Calculated properties

According to r²SCAN, intermetallic Nb3Ni3Ga2 in Cmcm has a magnetization M of 0.00 Bohr magnetons per atom.

At the r²SCAN level, the iron scandium iridium oxide FeSc17Ir6O36 in P1 (remark: the magnetic order is undecided) shows a magnetization M of 0.08 Bohr magnetons per atom.

At the r²SCAN level, intermetallic ErNiGa2 in Cmcm (remark: 4f moments left out) shows a magnetization M of 0.00 Bohr magnetons per atom.

At the r²SCAN0 level, Sr6ZrO8 in Fm-3m shows a magnetization M of 0.00 Bohr magnetons per atom.

According to r²SCAN+rVV10, the iron rhodium telluride FeRh2Te4 in C2/m has a magnetization M of 0.00 Bohr magnetons per atom.

At the r²SCAN level, HgAsO3 in P-31m shows a magnetization M of 0.00 Bohr magnetons per atom.

At the HSE06+D3 level, the calcium bismuth selenide Ca2Bi2Se5 in P-3m1 shows a magnetization M of 0.00 Bohr magnetons per atom.

At the r²SCAN+rVV10 level, alpha-BaAl2Ge2 shows a magnetization M of 0.00 Bohr magnetons per atom.

At the r²SCAN level, intermetallic TiVIr2 in Cmcm shows a magnetization M of 0.00 Bohr magnetons per atom.

According to r²SCAN+rVV10, TbO(NO3) in P-421m (remark: 4f moments left out) has a magnetization M of 0.00 Bohr magnetons per atom.

According to HSE, CaSnTeO6 in P312 has a magnetization M of 0.00 Bohr magnetons per atom.

According to r²SCAN+rVV10, zinc blende AlSb has a magnetization M of 0.00 Bohr magnetons per atom.

At the HSE level, the manganese chromium rhodium oxide Mn16Cr7RhO32 in P-1 (remark: the magnetic order is undecided) shows a magnetization M of 0.05 Bohr magnetons per atom.

At the r²SCANh level, the scandium gallium nitride ScGa35N36 in P3m1 shows a magnetization M of 0.00 Bohr magnetons per atom.

According to r²SCAN, Y2Rh2In in P4/mbm has a magnetization M of 0.00 Bohr magnetons per atom.

At the r²SCAN+rVV10 level, intermetallic Ba3Au3Zn in C2/m shows a magnetization M of 0.00 Bohr magnetons per atom.

At the r²SCAN+rVV10 level, intermetallic Ta8Ru in I4/mmm shows a magnetization M of 0.00 Bohr magnetons per atom.

According to DFT-LDA, the niobium telluride Nb3Te4 in P63/m has a magnetization M of 0.00 Bohr magnetons per atom.

According to r²SCAN+rVV10, the potassium zirconium telluride K2ZrTe3 in P21/c has a magnetization M of 0.00 Bohr magnetons per atom.

According to r²SCAN, layered perovskite Sr2RuO4 in I4/mmm (remark: the magnetic order is undecided) has a magnetization M of 0.29 Bohr magnetons per atom.

According to r²SCAN, the lanthanum indium oxide La3In5O12 in Ia-3d has a magnetization M of 0.00 Bohr magnetons per atom.

According to r²SCAN, ThFeCo4Si3 in P4/mmm has a magnetization M of 0.00 Bohr magnetons per atom.

At the r²SCAN level, Sc11Ta3O24 in P1 shows a magnetization M of 0.00 Bohr magnetons per atom.

At the r²SCAN level, the sodium platinum silicide NaPt3Si2 in Imm2 shows a magnetization M of 0.00 Bohr magnetons per atom.